Calculations on the (10-10) surface of Al2GaB3N3P3 [P31m] (4.8 Å film) with PW91 yield an ionization potential of 5.47 eV. Calculations on AgCu3O2 [R-3m] with PBEsol (remark: doubtful) yield a mean electronic relative permittivity of 9.465. Calculations on the neutral oxygen self-interstitial in O2W [#194] (24-atom cell, O-rich) with SCAN (remark: doubtful: it includes the strain energy of another functional's geometry) yield a formation energy of 2.91 eV. With PBEsol, we obtain for As2Ga3Sb(100) surface [#119] (10.3 Å film) an electron affinity of 4.18 eV.